MoSi₂ (space group I4/mmm), free-standing [100] nanowire (d = 1.65 nm), 51 atoms/cell, cell formula Mo₁₇Si₃₄, competing magnetic solution, m_max = 0.67 μ_B, Σm_i = 1.54 μ_B
functional: DFT-r2SCAN
remark: magnetic here, unlike the bulk, perhaps spuriously; functionals differ widely on its moments; its moments gain little, and may vanish with more k-points
energy per 51-atom cell relative to the spin state with moments of up to 0.67 μB summing to 1.4 μB: -0.001 eV